Fe5PtPd3Ni (space group P4mm), (110) face, slab thickness = 3.7 Å by PBEsol => surface formation energy 2.26 J/m²
Ca2Pd6Ga (space group C2/m), (001) face, slab thickness = 17.6 Å by r2SCAN+D3(BJ)-ATM => surface formation energy 1.22 J/m²
Sr2ScBiO6 (space group R-3), (11-20) face, slab thickness = 5.8 Å by HSE06 => theoretical electronic band gap 3.00 eV
TiTa (space group P4/mmm), neutral Ti on the Ta site (Ti_Ta) (8-fold site), calculated in a cell of 32 atoms by r2SCAN => electronic DOS in a window of about ±0.4 eV centered on the Fermi energy 1.587 states/eV per atom
Co8N (space group Fm-3m), C substitutional on N (C_N), substituted fraction x = 1/4 by HSE06 => total magnetization of the cell 56.63 μ_B, maximum atom-resolved spin moment 2.076 μ_B
Ba2PdAu6Si (space group R-3m), (11-20) face, slab thickness = 9.9 Å by r2SCAN+SOC => electron work function 4.03 eV
CaAu5Al (space group I-4m2) by r2SCAN => electronic DOS in a window of about ±0.4 eV centered on the Fermi energy 0.317 states/eV per atom
MgCdSSe (space group Cm) by PBEsol => heat of formation -0.96 eV/atom
SrCo2Sb2 (space group I4/mmm), (101) face, slab thickness = 12.0 Å by MACE-MPA-0 (machine-learned potential) => surface formation energy 0.80 J/m²
NbMn2S6, two-dimensional (2D) nanosheet by r2SCAN+rVV10 => electron work function 5.54 eV
hcp Sn (space group P63/mmc), (11-20) surface, 8.4 Å film by rVV10 (remark: doubtful) => electronic DOS in a window of about ±0.2 eV centered on the Fermi energy 0.494 states/eV per atom
BaHgAsF (space group P4/nmm), (100) face, slab thickness = 6.7 Å by r2SCAN => theoretical electronic band gap 0.33 eV
Fe5Si3 (space group Im-3m), Mn substituting for Fe (next to 8 Fe), 20% Mn by rev-vdW-DF2 => electronic DOS in a window of about ±0.4 eV centered on the Fermi energy 0.446 states/eV per atom, spin polarization near E_F 64.15 %, total magnetization of the cell 2.995 μ_B, maximum atom-resolved spin moment 2.484 μ_B
TaVMo (space group P4/nmm), (100) face, slab thickness = 7.8 Å by HSE06 (remark: doubtful: it includes the strain energy of another functional's geometry) => surface formation energy 2.92 J/m²
PdPt5B4 (space group C2) by HSE06 => volume per atom 12.1 Å³/atom
In2Ga4P3As3 (space group P1), neutral As-on-In antisite (next to 2 As and 2 P), 24-atom cell, from the pure elements by MS2 (remark: doubtful: it includes the strain energy of another functional's geometry) => formation energy E_f 1.72 eV
BiSeBr (space group P3m1), sheet, 4 layers by rVV10 => conduction-band effective mass 0.40 m₀
WMo2Ge6 (space group Fmmm), (010) face, slab thickness = 8.2 Å by r2SCAN => surface formation energy 1.54 J/m²
Ru3Co3Ge2Si4 (space group Amm2), neutral Co on the Si site (Co_Si) (next to 4 Co, 2 Ge, 4 Ru and 4 Si), calculated in a cell of 36 atoms by HSE06 => electronic DOS in a window of about ±0.4 eV centered on the Fermi energy 0.231 states/eV per atom, spin polarization near E_F 37.17 %, total magnetization of the cell 11.93 μ_B, maximum atom-resolved spin moment 2.150 μ_B
Zr2WGe2 (space group P4/mbm), (100) surface, 6.8 Å film by r2SCAN+SOC => electronic DOS in a window of about ±0.2 eV centered on the Fermi energy 0.834 states/eV per atom
barium nickelate (BaNiO3) (space group P63mc), Ti substitutional on Ba (Ti_Ba), substituted fraction x = 1/6 by LDA (remark: doubtful) => theoretical largest spacing between adjacent energy levels near the Fermi level 0.260 eV
TiTaMoIr (space group F-43m) by PBEsol => softest optical mode frequency at q = 0 (negative if unstable) 162.5 cm⁻¹
Cs2TeI4 (space group I4/mmm), (101) face, slab thickness = 19.3 Å by HSE06 => surface formation energy 0.05 J/m²
In5AlAs6 (space group P31m), (10-10) face, slab thickness = 6.4 Å by N12-SX => electron affinity χ 3.79 eV
In2Ga2S3Se (space group Cm), two-dimensional (2D) nanosheet, 2 layers thick by PBEsol+D3+SOC => theoretical electronic band gap 1.43 eV
Na2CdSTe (space group P3m1), (11-20) face, slab thickness = 9.1 Å by LDA => ionisation energy 4.81 eV
TiBi2 (space group I4/mcm), (101) face, slab thickness = 4.5 Å by PBEsol => theoretical electronic band gap 0.00 eV
W4CoCuAl10 (space group P4/mmm), Mo substituting for W (next to 8 Al and 4 Co), 25% Mo by HISS => electronic DOS in a window of about ±0.4 eV centered on the Fermi energy 0.083 states/eV per atom, spin polarization near E_F -7.26 %, total magnetization of the cell 2.157 μ_B, maximum atom-resolved spin moment 2.006 μ_B
HfTiZn2 (space group P4/mmm), Nb substituting for Ti, 1 in 8 by PBEsol => ΔE_sub 0.66 eV
Y4TeSSe4 (space group Cm) by LDA => heat of formation -1.97 eV/atom
Y5PtSe4 (space group I4/mmm), (100) face, slab thickness = 6.0 Å by r2SCAN+D3(BJ) (remark: doubtful) => electronic DOS in a window of about ±0.2 eV centered on the Fermi energy 0.648 states/eV per atom
Mg3Zr2 (space group R-3m), (0001) face, slab thickness = 12.9 Å by PBEsol => surface formation energy 2.09 J/m²